{"compound": "ReVW2S8", "space_group": "Pmm2", "system": "P substitutional on S (P_S) (site 4 of 4), 1 in 16", "method": "r2SCAN+rVV10", "substitution energy [eV]": 1.81}
{"compound": "ZnO2", "space_group": "Pa-3", "system": "In substitutional on Zn (In_Zn), 1 in 16", "method": "SevenNet-l3i5+D3(BJ) (machine-learned potential)", "substitution energy [eV]": 0.02}
{"compound": "AlAgSSe", "space_group": "I212121", "system": "Mg substitutional on Al (Mg_Al), 1 in 8", "method": "BEEF-vdW", "remark": "doubtful: it includes the strain energy of another functional's geometry", "substitution energy [eV]": 0.59}
{"compound": "Ga3InPSb3", "space_group": "R3m", "system": "Sn substitutional on Ga (Sn_Ga), 1 in 12", "method": "TM", "remark": "doubtful: it includes the strain energy of another functional's geometry", "substitution energy [eV]": 0.80}